Computed values

Fm-3m MgS(100) on P-31m SrSb2O6(10-12) by r2SCAN+rVV10 with HSE06 band edges => hole barrier from MgS into SrSb2O6 2.33 eV, electron barrier from SrSb2O6 into MgS 1.31 eV
ε-GaSe(0001) grown on germanium selenide (100) by r2SCAN+rVV10 with HSE06 band edges => hole barrier from GaSe into GeSe -0.568 eV, electron barrier from GeSe into GaSe -0.120 eV
barium selenide (100) grown on Sr2Sn(100) by r2SCAN+rVV10 with HSE06 band edges => hole barrier from BaSe into Sr2Sn -2.55 eV, electron barrier from Sr2Sn into BaSe -0.414 eV
strontium chloride (110) grown on aluminum phosphide (110) by r2SCAN+rVV10 with HSE06 band edges => hole barrier from SrCl2 into AlP -3.16 eV, electron barrier from AlP into SrCl2 1.22 eV
t-ZrO2(001) grown on GeAsSe(001) by r2SCAN+rVV10 with HSE06 band edges => hole barrier from ZrO2 into GeAsSe -2.02 eV, electron barrier from GeAsSe into ZrO2 1.40 eV
yttrium oxyfluoride (01-12) grown on titanium dioxide (101) (I41/amd), lattice match 2 by r2SCAN+rVV10 with HSE06 band edges => hole barrier from YOF into TiO2 -0.243 eV, electron barrier from TiO2 into YOF 2.82 eV
Fm-3m ScN(100) on C2/m Sc2Si2O7(010) by r2SCAN+rVV10 with HSE06 band edges => hole barrier from ScN into Sc2Si2O7 3.42 eV, electron barrier from Sc2Si2O7 into ScN -2.05 eV
rubidium hydride (100) grown on germanium monosulfide (100) by r2SCAN+rVV10 with HSE06 band edges => hole barrier from RbH into GeS -0.624 eV, electron barrier from GeS into RbH 1.59 eV
R-3c CaCO3(10-11) on Pnna BiNbO4(100) by r2SCAN+rVV10 with HSE06 band edges => hole barrier from CaCO3 into BiNbO4 -0.103 eV, electron barrier from BiNbO4 into CaCO3 2.89 eV
magnesium aluminate (110) grown on manganese(II) fluoride (100) by r2SCAN+rVV10 with HSE06 band edges => hole barrier from MgAl2O4 into MnF2 -0.770 eV, electron barrier from MnF2 into MgAl2O4 1.68 eV
barium stannate (100) grown on calcium sulfide (100) by r2SCAN+rVV10 with HSE06 band edges => hole barrier from BaSnO3 into CaS -1.70 eV, electron barrier from CaS into BaSnO3 -2.51 eV
gallium antimonide (110) grown on MgAl2C2(0001) by r2SCAN+rVV10 with HSE06 band edges => hole barrier from GaSb into MgAl2C2 0.917 eV, electron barrier from MgAl2C2 into GaSb -0.995 eV
Fm-3m KCl(100) on P4mm BaTiO3(100) by r2SCAN+rVV10 with HSE06 band edges => hole barrier from KCl into BaTiO3 -0.551 eV, electron barrier from BaTiO3 into KCl 2.76 eV
cadmium chloride (0001) grown on K2PtS2(011) by r2SCAN+rVV10 with HSE06 band edges => hole barrier from CdCl2 into K2PtS2 -3.99 eV, electron barrier from K2PtS2 into CdCl2 -1.53 eV
thallium antimony telluride (0001) grown on barium iodide (001) by r2SCAN+rVV10 with HSE06 band edges => hole barrier from TlSbTe2 into BaI2 2.06 eV, electron barrier from BaI2 into TlSbTe2 -1.73 eV
lead tetrafluoride (001) grown on calcium hexafluoroplatinate (11-20) by r2SCAN+rVV10 with HSE06 band edges => hole barrier from PbF4 into CaPtF6 -2.21 eV, electron barrier from CaPtF6 into PbF4 -3.10 eV
strontium tungstate (112) grown on CaGeN2(110), lattice match 2 by r2SCAN+rVV10 with HSE06 band edges => hole barrier from SrWO4 into CaGeN2 -2.34 eV, electron barrier from CaGeN2 into SrWO4 -0.405 eV
I41/a CaWO4(112) on C2/c LuNbO4(010) by r2SCAN+rVV10 with HSE06 band edges => hole barrier from CaWO4 into LuNbO4 0.0724 eV, electron barrier from LuNbO4 into CaWO4 0.450 eV
F-43m AlAs(110) on Pnma CuSbS2(001) by r2SCAN+rVV10 with HSE06 band edges => hole barrier from AlAs into CuSbS2 0.420 eV, electron barrier from CuSbS2 into AlAs 0.760 eV
KErS2(10-11) grown on tin dioxide (100) by r2SCAN+rVV10 with HSE06 band edges (remark: 4f levels left out) => hole barrier from KErS2 into SnO2 2.24 eV, electron barrier from SnO2 into KErS2 2.58 eV
lithium fluoride (100) grown on lead zirconate (011) by r2SCAN+rVV10 with HSE06 band edges => hole barrier from LiF into PbZrO3 -4.09 eV, electron barrier from PbZrO3 into LiF 4.22 eV
magnesium telluride (11-20) grown on distrontium germanide (001) by r2SCAN+rVV10 with HSE06 band edges => hole barrier from MgTe into Sr2Ge -2.66 eV, electron barrier from Sr2Ge into MgTe -0.329 eV
barium zirconate (110) grown on silicon triboride (100), lattice match 2 by r2SCAN+rVV10 with HSE06 band edges => hole barrier from BaZrO3 into SiB3 -2.34 eV, electron barrier from SiB3 into BaZrO3 0.154 eV
hafnium silicate (110) grown on monoclinic zirconia(110) by r2SCAN+rVV10 with HSE06 band edges => hole barrier from HfSiO4 into ZrO2 -1.22 eV, electron barrier from ZrO2 into HfSiO4 0.871 eV
Fd-3m MgAl2O4(110) on F-43m AlAs(110) by r2SCAN+rVV10 with HSE06 band edges => hole barrier from MgAl2O4 into AlAs -3.80 eV, electron barrier from AlAs into MgAl2O4 1.49 eV
lithium oxide (111) grown on nickel bromide (0001) by r2SCAN+rVV10 with HSE06 band edges => hole barrier from Li2O into NiBr2 1.38 eV, electron barrier from NiBr2 into Li2O 4.76 eV
Ba5Ta4O15(0001) grown on lead sulfide (100) by r2SCAN+rVV10 with HSE06 band edges => hole barrier from Ba5Ta4O15 into PbS -2.84 eV, electron barrier from PbS into Ba5Ta4O15 1.06 eV
yttrium phosphate (100) grown on barium zinc oxysulfide (110) by r2SCAN+rVV10 with HSE06 band edges => hole barrier from YPO4 into BaZnOS -2.82 eV, electron barrier from BaZnOS into YPO4 1.67 eV
rubidium chloride (110) grown on scandium(III) telluride (001) by r2SCAN+rVV10 with HSE06 band edges => hole barrier from RbCl into Sc2Te3 -4.18 eV, electron barrier from Sc2Te3 into RbCl 1.79 eV
P63/mmc LiO(10-10) on Fm-3m LaP(100) by r2SCAN+rVV10 with HSE06 band edges => hole barrier from LiO into LaP -2.09 eV, electron barrier from LaP into LiO 2.19 eV
rubidium hexachloroplumbate (111) grown on cesium hexachlorostannate (111) by r2SCAN+rVV10 with HSE06 band edges => hole barrier from Rb2PbCl6 into Cs2SnCl6 0.103 eV, electron barrier from Cs2SnCl6 into Rb2PbCl6 -1.54 eV
BiGaO3(001) grown on t-ZrO2(100) by r2SCAN+rVV10 with HSE06 band edges => hole barrier from BiGaO3 into ZrO2 0.497 eV, electron barrier from ZrO2 into BiGaO3 -2.25 eV